Simulation summary

Ni2ZrO5 (space group P21/c) by r2SCAN+U (remark: the magnetic order is undecided) => maximum local magnetic moment 1.22 μB, magnetisation μ0M 0.28 T, Fermi-level spin polarization magnitude 100 %, E(lowest non-FM order) − E(FM) 0.0 meV per magnetic atom
LuB3O6 (space group Pca21), no spin by r2SCAN => ΔEf -2.88 eV atom⁻¹
Sn3Ge5 (space group I4/mmm) by r2SCAN => mass per unit volume 6.60 g/cm3, E_hull (compound itself excluded from the hull) 299 meV atom⁻¹, cohesive energy of the solid 3.35 eV atom⁻¹, density of states at the Fermi level 0.46 per eV per atom
Zr6Ta2NbC2N7 (space group P63mc), (0001) facet by r2SCAN => specific surface energy 2.83 J/m^2
InSn3Sb (space group C2/m) by r2SCAN+rVV10 => computed energy band gap 0.00 eV
Co2Ni3In (space group R3m) by r2SCAN => mass per unit volume 9.04 g/cm3, E_hull (compound itself excluded from the hull) 217 meV atom⁻¹, cohesive energy of the solid 4.18 eV atom⁻¹, density of states at the Fermi level 0.84 per eV per atom
CuInSiSe4 (space group I-4) by r2SCAN => K0 39 GPa
hcp iron (space group P63/mmc), (10-12) facet by r2SCAN (remark: perhaps lowered by a distortion) => specific surface energy 1.63 J/m^2; vs observed: Fe (phase not stated): mean surface energy 1.95 J/m² (crystal-vapor)